DFT results

Task: estimate the r2SCAN+D3(BJ) result for C₂₆H₁₈Se₂ in P1̄ (1 GPa).
Answer: calculated smallest direct gap 2.013 eV

Task: estimate the GAM result for Mo4CrSi3 in I4/mcm (remark: doubtful: it includes the strain energy of another functional's geometry).
Answer: ΔE_f -0.8 eV atom⁻¹

Task: estimate the DFT-r2SCAN result for KNbO₃ in Amm2 (7.5 GPa).
Answer: CBM effective mass 0.46 m₀

Q: What does DFT-PBEsol give for Cs₂PdTe₂ in Immm?
A: The ΔE_f is -0.8 eV atom⁻¹.